Calculated properties

With PBE, we obtain for PtPd2Cd (C2/m, no. 12) (+0.75% biaxial strain parallel to (100)) a DOS near EF (about ±0.2 eV) of 0.850 states/eV per atom and a ⟨vF⟩ of 3.296 10⁵ m/s.
With r²SCAN, we obtain for Ge3Si (P3m1, no. 156) (-0.75% biaxial strain parallel to (0001)) a V/N of 21.7 A^3/atom.
With SevenNet-l3i5 (machine-learned potential), we obtain for LuScSi2O7 (C2, no. 5) a V/N of 12.2 A^3/atom.
With GLLB-SC, we obtain for Li2TaNbO6 (R3, no. 146) (ε_biax = +1.5% in the (0001) plane, all other strains zero) a calculated Eg^dir of 6.672 eV.